Task: estimate the r2SCAN meta-GGA result for Ti4PdPt3Sn2Si2 in Cmm2, no. 35.
Answer: mean nearest-neighbour (NN) distance of silicon for a coordination number of 4 2.547 angstrom

Task: estimate the r2SCAN+rVV10 result for the (010) surface of Fe3Co2Ni intermetallic in Cmmm, no. 65 (11.7 Å thick film).
Answer: magnetization M 2.24 μ_B/atom

Task: estimate the r2SCAN meta-GGA result for the (11-20) surface of CdZnSeTe in R3m (12.7 Å film).
Answer: surface energy 0.16 J/m2

Task: estimate the PBE+D3(BJ) result for a neutral S vacancy (V_S) in Ga4Se3S in P3m1, no. 156 (-2.4% biaxial strain in the (0001) plane, 32-atom supercell).
Answer: average outward movement of the atoms coordinating the defect site -0.190 angstrom and maximum host-atom displacement 0.192 angstrom